DD-r²SCAN gives Ru at the Hf position in monoclinic HfO2 in P21/c, No. 14 (net spin 1 μB at charge -3 and 0 μB at charge -4, in a metastable form at charge -3) (remark: one charge is never the lowest (negative U); a lower electronic state was found; the carrier changes its orbital on the way; one vibration describes it poorly; such barriers missed their lab check, and real ones can be far lower) a classical electron capture barrier at charge -3 from the configuration coordinate diagram of 0.15 eV and a Marcus activation energy for electron capture by the defect in charge state -3 of 0.05 eV.
DD-r²SCAN gives Se at the N position in beta-N4Si3 in P63/m, No. 176 (on the N site with 3 Si neighbours at a mean 1.74 Å, net spin 1 μB at charge -2 and 0 μB at charge -3) (remark: it has rearranged away from the named sites; one charge is never the lowest (negative U); the carrier changes its orbital on the way; one vibration describes it poorly; from an extrapolated curve; such barriers missed their lab check, and real ones can be far lower) a classical electron capture barrier at charge -2 from the configuration coordinate diagram of 0.14 eV.
DFT (r2SCAN) predicts that a B interstitial in Si (net spin 1 μB at charge 0 and 0 μB at charge -1) (remark: one charge is never the lowest (negative U); from an extrapolated curve; such barriers missed their lab check, and real ones can be far lower) has a classical barrier for hole capture at charge state -1 (configuration-coordinate diagram) of 0.18 eV.
HISS predicts that Se on O's site in InGaZnO4 in P2/m (with its cations ordered, on the O site with 1 Ga + 3 In neighbours at a mean 2.15 Å, net spin 0 μB at charge +6 and 1 μB at charge +5, in a metastable form at charge +6) (remark: it has rearranged away from the named sites; the same atoms are lower as another defect; one charge is never the lowest (negative U); an unsure charge correction; one vibration describes it poorly; the carrier changes its orbital on the way; such barriers missed their lab check, and real ones can be far lower) has a classical barrier for hole capture at charge state +5 (configuration-coordinate diagram) of 0.48 eV.
DD-r²SCAN gives the H-P pair (H_i–P_Si) in 4H-CSi (on the quasi-cubic site of Si, net spin 0 μB at charge +2 and 1 μB at charge +1, in a metastable form at charge +1) (remark: one charge is never the lowest (negative U); it has rearranged away from the named sites; the pair isn't bound at some charges; one vibration describes it poorly; from an extrapolated curve; such barriers missed their lab check, and real ones can be far lower) a classical electron capture barrier at charge +2 from the configuration coordinate diagram of 0.02 eV, a Marcus activation energy for electron capture by the defect in charge state +2 of 0.02 eV and a nonradiative hole capture barrier in the Marcus approximation, charge state +1 before capture of 0.48 eV.
DD-r²SCAN gives Hg at the Zr position in monoclinic O2Zr in P21/c, No. 14 (net spin 0 μB at charge +2 and 1 μB at charge +1) (remark: the host also self-traps holes; such barriers missed their lab check, and real ones can be far lower) a classical barrier for hole capture at charge state +1 (configuration-coordinate diagram) of 0.00 eV and a nonradiative hole capture barrier in the Marcus approximation, charge state +1 before capture of 0.01 eV.
DD-r²SCAN predicts that Cr at the Ga position in GaN (net spin 2 μB at charge +1 and 3 μB at charge 0) (remark: such barriers missed their lab check, and real ones can be far lower) has a classical electron capture barrier at charge +1 from the configuration coordinate diagram of 0.18 eV, a Marcus activation energy for electron capture by the defect in charge state +1 of 0.19 eV, a classical barrier for hole capture at charge state 0 (configuration-coordinate diagram) of 0.78 eV and a nonradiative hole capture barrier in the Marcus approximation, charge state 0 before capture of 0.57 eV.
DFT (r2SCAN) predicts that Be on Al's site next to a vacancy of Al in wurtzite AlN in P63mc (net spin 0 μB at charge -2 and 1 μB at charge -3) (remark: the spin is unsure; may be a broken-symmetry spin state; the pair isn't bound at some charges; such barriers missed their lab check, and real ones can be far lower) has a classical electron capture barrier at charge -2 from the configuration coordinate diagram of 2.24 eV and a Marcus activation energy for electron capture by the defect in charge state -2 of 1.68 eV.
HISS gives P at the Si position in low quartz (O2Si) (net spin 0 μB at charge +1 and 1 μB at charge 0) (remark: one charge is never the lowest (negative U); the carrier changes its orbital on the way; from an extrapolated curve; such barriers missed their lab check, and real ones can be far lower) a classical electron capture barrier at charge +1 from the configuration coordinate diagram of 0.50 eV, a Marcus activation energy for electron capture by the defect in charge state +1 of 0.41 eV and a nonradiative hole capture barrier in the Marcus approximation, charge state 0 before capture of 0.50 eV.
HISS predicts that a substitutional O atom in Ge (net spin 1 μB at charge -1 and 0 μB at charge -2) (remark: it has rearranged away from the named sites; from an extrapolated curve; such barriers missed their lab check, and real ones can be far lower) has a classical barrier for hole capture at charge state -2 (configuration-coordinate diagram) of 0.77 eV.
HISS predicts that a Si monovacancy in zircon-type HfO4Si (net spin 1 μB at charge -1 and 2 μB at charge -2, in a metastable form at charge -2) (remark: one charge is never the lowest (negative U); a lower electronic state was found; such barriers missed their lab check, and real ones can be far lower) has a classical electron capture barrier at charge -1 from the configuration coordinate diagram of 0.02 eV and a Marcus activation energy for electron capture by the defect in charge state -1 of 0.01 eV.
hybrid DFT (HSE06) predicts that Cu at the In position in bixbyite In2O3 (on the In site with 6 O neighbours at a mean 2.18 Å, net spin 2 μB at charge 0 and 1 μB at charge -1, in a metastable form at charge -1) (remark: such barriers missed their lab check, and real ones can be far lower) has a classical electron capture barrier at charge 0 from the configuration coordinate diagram of 0.00 eV and a Marcus activation energy for electron capture by the defect in charge state 0 of 0.00 eV.